Calculated properties

## Sc4CBi2N (space group P-3m1, #164)
r2SCAN results
shear modulus μ: 53.0 GPa
tensile modulus: 135 GPa
Poisson ratio: 0.28
ρ: 7.09 g/cc
bulk modulus of elasticity: 101 GPa
universal elastic anisotropy index: 0.25